Computed values

compound  symmetry  system  theory  computed electronic band gap [eV]
SrCuOS  Pm, #6  ε_[100] = -2%, uniaxial  DFT (LDA)  0.00